Simulation summary

| formula | symmetry | system | theory | remark | electron effective mass m* [mₑ] |
|---|---|---|---|---|---|
| rhombohedral OsKF₆ | R3̄m, #166 | - | DFT (r2SCAN) | - | 5.28 |
| orthorhombic Bi₂NbTaO₁₀ | Amm2, #38 | - | DFT-PBEsol | - | 0.93 |
| MgCdZnSe2S | P1 | - | r2SCAN+D3(BJ) | - | 0.17 |
| rhombohedral Zn₂Hg₂CaTe₅ | R3m, #160 | - | DFT-PBEsol | doubtful: the gap is so narrow that the bands may be inverted | 0.04 |
| tetragonal TiCu₄Te₄ | I4̄2m, #121 | - | DFT (LDA) | - | 0.77 |
| tetragonal Zn₃PbO₄ | P4̄m2, #115 | - | vdW-DF2 | - | 0.20 |
| monoclinic K₂SiGeH₆ | Pm, #6 | - | mBJ | - | 0.86 |
| cubic OsSrCs₂O₆ | Fm3̄m, #225 | - | DFT-PBEsol | - | 0.77 |
| triclinic N₄IBr₃Cl₄ | P1̄, #2 | - | r2SCAN+D3(BJ) | doubtful | 2.29 |
| tetragonal B₂NP | P4̄m2, #115 | (001) in-plane biaxial strain of +0.8% | DFT-PBEsol | doubtful: the gap is so narrow that the bands may be inverted | 0.24 |
| trigonal HfSi₂C₃ | P3m1, #156 | - | DFT-PBEsol | - | 1.75 |
| Ag2CaSnSe4 | I-42m | - | DFT (r2SCAN) | - | 0.18 |
| rhombohedral ordered Mg₀.₈Zn₀.₂Te | R3m, #160 | - | AM05 | - | 0.16 |
| tetragonal GaKTe₂ | I4/mcm, #140 | - | DFT (r2SCAN) | - | 0.29 |
| orthorhombic AgKRbSb | Ama2, #40 | - | HLE17 | - | 0.28 |
| monoclinic GaAlSc₂N₄ | C2/m, #12 | - | DFT-PBEsol | doubtful | 0.43 |
| monoclinic In₂B₂AsP₃ | Pm, #6 | - | DFT (r2SCAN) | doubtful: the gap is so narrow that the bands may be inverted | 0.47 |
| SrAg2GeS4 | I222 | - | DFT (r2SCAN) | - | 0.26 |
| rhombohedral NbTaRb₂O₆ | R3m, #160 | - | DFT-PBEsol | - | 0.62 |
| orthorhombic SnAuAgLi₂S₄ | I222, #23 | - | DFT-PBEsol | - | 0.22 |
| rhombohedral CdZnCsBO₃Cl₂ | R3, #146 | - | r2SCAN+D3(BJ) | - | 0.54 |
| monoclinic Ca₃Ba₃SeS₅ | Cm, #8 | - | r2SCAN+D4 | doubtful | 0.43 |
| tetragonal B₄CO₄ | I4̄, #82 | - | revTPSS | - | 0.54 |
| monoclinic In₂Na₂S₃Se | C2, #5 | - | r2SCAN+SOC | - | 0.28 |